- KAlF4 (P21/m): r2SCAN+rVV10 formation energy per atom -3.69 eV atom⁻¹
- SrMgF4 (strontium magnesium fluoride) (P2_1): r²SCAN formation energy per atom -4.02 eV atom⁻¹